Computed values

GeBrI (P3m1), on the lattice of SnBrI
functional: PBE0@PBE
computed smallest direct gap: 3.748 eV

CdVO3 (Cmcm), started as Cmcm
functional: revTPSS
largest spin moment on one atom: 0.972 μB

orthorhombic LaMnO₃, +1.6% equibiaxial strain in (001), other strain components zero
functional: r²SCAN
density of states within about 0.4 eV of the Fermi level: 0.117 states/eV per atom
spin polarisation near the Fermi level: 100 %
largest spin moment on one atom: 3.791 μB
energy relative to the unstrained cell: 6.067 meV/atom
mean in-plane stress, positive in tension: 5.453 GPa
experiment: unstrained LaMnO3 (orthorhombic, Pnma): ordered moment 3.87 μB (for Mn)

Sr2TiSnO6 (Pmm2), at 7.5 GPa
functional: HSE06+D3(BJ)-ATM
computed smallest direct gap: 4.193 eV

InCuO (P4̄2m)
functional: PBE
remark: doubtful: it includes the strain energy of another functional's geometry
formation energy: -0.3 eV/atom

MnHg₂Ga₂ (Fmmm), -3.6% equibiaxial strain in (001), other strain components zero
functional: PBEsol
remark: not the ground state
mean distance to the nearest neighbour: 2.440 Å
shortest distance from Hg to its first shell of neighbours: 2.634 Å
longest distance from Hg to its first shell of neighbours: 2.869 Å

ZrNbN₂ (I4₁/amd), +3% equibiaxial strain in (001), other strain components zero
functional: LDA
density of states at the Fermi level: 0.479 states/eV per atom
mean in-plane stress, positive in tension: 19.89 GPa

In₄NSb₃ (P4̄m2)
functional: PET-MAD-S 1.6 (machine-learned potential)
shear modulus (Hill average): 21.66 GPa
Young's modulus (Hill average): 57.47 GPa
elastic constant C11: 86.14 GPa
elastic constant C12: 36.33 GPa
elastic constant C13: 44.82 GPa
elastic constant C33: 73.50 GPa

AlAsO₄ (I4̄), -3% strain applied along the [001] axis
functional: r²SCAN+D3(BJ)
computed band gap: 5.2 eV

Ba2LaNbO6 (C2/m), -3% biaxial strain in the (100) plane, other dimensions held
functional: PW91
electron effective mass: 0.73 m_e

LiCrNbO₄ (P4₃22)
functional: PBEsol
computed band gap: 0.0 eV

ZrMoCS (P6̄m2), P6̄m2-type order, 100% pairs of dissimilar atoms
functional: PBE
density of states within about 0.4 eV of the Fermi level: 0.497 states/eV per atom